Computed values

With r²SCAN+rVV10, we obtain for the (10-1) HfCu2Ba2Se5 surface (#12) (outermost layer Cu, subsurface Se) an outer atoms move out from slab middle (Cu) of -0.49 Å.

With DFT (r2SCAN), we obtain for the (103) surface of DyFe2Ge2 (I4/mmm) (ending in Fe over Ge) an outer atoms move out from slab middle (Fe) of -0.47 Å.

With DFT (r2SCAN), we obtain for the (103) surface of BaMg2P2 (I4/mmm) (ending in Mg over P) an outer atoms move out from slab middle (Mg) of -0.03 Å.

Calculations on the (100) C6H4Cl2CuN2S surface (#11) (outermost layer 2 Cl, subsurface C4N2H2S) with r²SCAN+rVV10 yield an outer atoms move out from slab middle (Cl) of 0.02 Å.

Calculations on the (100) orthorhombic CaGeO3 perovskite surface (outermost layer 2 O, subsurface Ca) with DFT (r2SCAN) yield an outer atoms move out from slab middle (O) of -0.10 Å.

With r²SCAN+rVV10, we obtain for the (10-1) ScAuBaTe3 surface (#11) (outermost layer Ba, subsurface Te) an outer atoms move out from slab middle (Ba) of -0.48 Å.

Calculations on the (010) AlLaBaTe4 surface (#11) (outermost layer Te, subsurface BaLaAlTe2) with r²SCAN+rVV10 yield an outer atoms move out from slab middle (Te) of -0.17 Å.

Calculations on the (100) surface of YbSn3 (Pm-3m) (ending in half a plane of Sn over YbSn) with DFT (r2SCAN) yield an outer atoms move out from slab middle (Sn) of -0.18 Å.

With DFT (r2SCAN), we obtain for the (010) In2MgF4 surface (#15) (outermost layer 2 F, subsurface 2 In) an outer atoms move out from slab middle (F) of -0.04 Å.

With DFT (r2SCAN), we obtain for the (110) L12 Zn3Nb surface (outermost layer a half-occupied layer of Zn, subsurface NbZn) an outer atoms move out from slab middle (Zn) of -0.18 Å.

Calculations on the (010) Cu3Sr2 surface (#63) (outermost layer Sr, subsurface Cu) with DFT (r2SCAN) yield an outer atoms move out from slab middle (Sr) of 0.02 Å.

With DFT (r2SCAN), we obtain for the (001) SnSiO3 surface (#13) (outermost layer a half-occupied layer of O, subsurface O, O and Sn2O) an outer atoms move out from slab middle (O) of 0.06 Å.